Task: estimate the r²SCAN+rVV10//rev-vdW-DF2 result for Mo(C2H4)F5(a) → MoF5(a) + C2H4(a) on the molybdenum (110) surface (remark: the same calculation in rev-vdW-DF2 missed its lab check).
Answer: forward activation barrier from the adsorbed reactant 0.03 eV

Task: estimate the optB88-vdW//rev-vdW-DF2 result for the reaction CH3CH(CH3)NCHCH3* → CH3CH(CH3)NCCH3* + H* on Al-terminated θ-CuAl2(001) (remark: the same calculation in rev-vdW-DF2 missed its lab check).
Answer: forward activation barrier from the adsorbed reactant 1.08 eV and apparent activation energy relative to the gas-phase reactant -1.17 eV

Q: What does RPBE//rev-vdW-DF2 give for the reaction C2H6* → 2 CH3* on Si-terminated ZrSi2(021) (axes c < a < b) (remark: the reactant is unbound in this method, so this means little)?
A: The forward activation barrier from the adsorbed reactant is 2.35 eV.

Q: What does rev-vdW-DF2 give for the decomposition of adsorbed BOC(CF3)(CHC(CF3)(O)) to adsorbed hexafluoroacetylacetonate and an adsorbed boron atom on Ru(0001) (hfac: hexafluoroacetylacetonate) (remark: this method missed its lab check; the barrier may be too low, as DFT didn't follow the whole path)?
A: The forward activation barrier from the adsorbed reactant is 1.18 eV.

Task: estimate the optB88-vdW//rev-vdW-DF2 result for the decomposition of surface-bound CH2CC(O)CHCCC to surface-bound CHCC(O)CHCCC and hydrogen adatom on Ir(211) (remark: the same calculation in rev-vdW-DF2 missed its lab check).
Answer: forward activation barrier from the adsorbed reactant 0.95 eV

Task: estimate the RPBE//rev-vdW-DF2 result for the reaction cyclo[CCHCHCHCH]* → CHCHCHCHC* on Si-terminated TiSi(210) (axes b < c < a) (remark: a much lower path may exist).
Answer: forward activation barrier from the adsorbed reactant 1.82 eV

Q: What does rev-vdW-DF2 give for scission of chemisorbed Ni(CH2CHCH) into adsorbed Ni and adsorbed CH2CHCH on Al/Ni-terminated NiAl(110) (remark: this method missed its lab check)?
A: The forward activation barrier from the adsorbed reactant is 0.89 eV.

Task: estimate the optB88-vdW//rev-vdW-DF2 result for the reaction Ta(CH3)2(NH3)Cl2* → Ta(CH3)(NH3)Cl2* + CH3* on N-terminated ε-TaN(10-11) (remark: the same calculation in rev-vdW-DF2 missed its lab check).
Answer: forward activation barrier from the adsorbed reactant 0.46 eV

Task: estimate the RPBE//rev-vdW-DF2 result for the reaction SiI2N(CH3)2* → N(CH3)2* + SiI2* on Si-terminated tetragonal MoSi2(112).
Answer: forward activation barrier from the adsorbed reactant 0.16 eV

Task: estimate the r²SCAN+rVV10//rev-vdW-DF2 result for the splitting of surface-bound Si2Cl6 into adsorbed SiCl2SiCl3 and one chlorine adatom on the silicon-terminated (111) face of CoSi2 precovered with 2.7 cobalt atoms per square nanometer (periodic surface cell of 1.12 square nanometres) (remark: the same calculation in rev-vdW-DF2 missed its lab check on clean surfaces' barriers; may include the slab's own magnetism; DFT didn't follow the whole path; the saddle is mainly another motion than the bond's breaking).
Answer: forward activation barrier from the adsorbed reactant 0.07 eV and apparent activation energy relative to the gas-phase reactant -0.78 eV

Q: What does rev-vdW-DF2 give for the reaction Co(Cp)* → Co* + (Cp)* on Co(0001) (remark: this method missed its lab check; the saddle has no imaginary mode on a rigid slab)?
A: The forward activation barrier from the adsorbed reactant is 0.52 eV.

Task: estimate the r²SCAN+rVV10//rev-vdW-DF2 result for the reaction CH3CH2CH2C(a) → CH3CH2CHC(a) + H(a) on Al-terminated γ-TiAl(110) (remark: the same calculation in rev-vdW-DF2 missed its lab check; the slab's lower magnetic state isn't used).
Answer: forward activation barrier from the adsorbed reactant 0.93 eV

Q: What does r²SCAN+rVV10//rev-vdW-DF2 give for the surface reaction SiHF_ads → SiH_ads + F_ads on C54-type TiSi2(131) terminated by both Si and Ti atoms (axis convention a < b < c) (remark: the same calculation in rev-vdW-DF2 missed its lab check; the saddle is mainly another motion than the bond's breaking)?
A: The forward activation barrier from the adsorbed reactant is 0.20 eV.

Q: What does rev-vdW-DF2 give for the reaction CH2CHC* → CHCHC* + H* on Ru/Si-terminated CsCl-type RuSi(110) (remark: this method missed its lab check)?
A: The forward activation barrier from the adsorbed reactant is 1.39 eV.

Task: estimate the r²SCAN+rVV10//rev-vdW-DF2 result for the reaction cyclo[CCCHCHCH]* → CHCHCCCH* on Co/Si-terminated CoSi(100) precovered with 16.2 Si per nm² (periodic surface cell of 1.17 square nanometres) (remark: the same calculation in rev-vdW-DF2 missed its lab check on clean surfaces' barriers; the surface itself rearranges; the layer rearranges into a lower form than its reference; the barrier may be far too high, as the path may not begin at the reactant's lowest pose; the layer is metastable; the slab's lower magnetic state isn't used).
Answer: forward activation barrier from the adsorbed reactant 2.93 eV

Q: What does rev-vdW-DF2 give for the elementary step Al(CH3CH(CH2)CH3)3I* → Al(CH3CH(CH2)CH3)2I* + CH3CH(CH2)CH3* over the Al-terminated (110) surface of Al3Ta (remark: this method missed its lab check; only an estimate, as no saddle converged)?
A: The forward activation barrier from the adsorbed reactant is 0.53 eV.

Q: What does RPBE//rev-vdW-DF2 give for the decomposition of surface-bound CH3OH to surface-bound CH2OH and hydrogen adatom on Ni(111)?
A: The forward activation barrier from the adsorbed reactant is 0.93 eV and the apparent activation energy relative to the gas-phase reactant is 0.93 eV.

Task: estimate the r²SCAN+rVV10//rev-vdW-DF2 result for the fragmentation of surface-bound Al(N(CH3)2)(Cp) into the adsorbates Al(Cp) and N(CH3)2 on CoAl(110) terminated by aluminum and cobalt (remark: the same calculation in rev-vdW-DF2 missed its lab check; the slab's lower magnetic state isn't used).
Answer: forward activation barrier from the adsorbed reactant 1.41 eV

Task: estimate the r²SCAN+rVV10//rev-vdW-DF2 result for CH3CCH* → CH2CCH* + H* on Al/Ir-terminated IrAl(110) (remark: the same calculation in rev-vdW-DF2 missed its lab check).
Answer: forward activation barrier from the adsorbed reactant 1.03 eV and apparent activation energy relative to the gas-phase reactant -2.00 eV

Q: What does r²SCAN+rVV10//rev-vdW-DF2 give for Ti(CH3CH(CH3)O)(NH3)* → Ti(NH3)* + CH3CH(CH3)O* on the N/Ti-terminated TiN(100) surface (remark: the same calculation in rev-vdW-DF2 missed its lab check; the top lies below the separated reactants or products)?
A: The forward activation barrier from the adsorbed reactant is 1.11 eV.

Q: What does r²SCAN+rVV10//rev-vdW-DF2 give for cleavage of fluorine from surface-bound SiF2, with SiF and F both staying adsorbed, on tetragonal WSi2(112) terminated by silicon (remark: the same calculation in rev-vdW-DF2 missed its lab check; the surface itself rearranges)?
A: The forward activation barrier from the adsorbed reactant is 0.73 eV and the apparent activation energy relative to the gas-phase reactant is -1.61 eV.

Q: What does optB88-vdW//rev-vdW-DF2 give for the decomposition of surface-bound BCl2 to surface-bound BCl and chlorine adatom on W(110) (remark: the same calculation in rev-vdW-DF2 missed its lab check)?
A: The forward activation barrier from the adsorbed reactant is 0.04 eV.

Q: What does rev-vdW-DF2 give for CHNH* decomposition to CH* + NH* on an Si-terminated MnP-type RhSi(011) slab with axes labelled so that b < a < c (remark: this method missed its lab check)?
A: The forward activation barrier from the adsorbed reactant is 1.82 eV.

Q: What does RPBE//rev-vdW-DF2 give for the dissociation of adsorbed Nb(CH3)3Cl2 into adsorbed Nb(CH3)2Cl2 and CH3 on the Si-terminated NbSi2(10-12) surface (remark: the reactant is unbound in this method, so this means little)?
A: The forward activation barrier from the adsorbed reactant is 0.15 eV.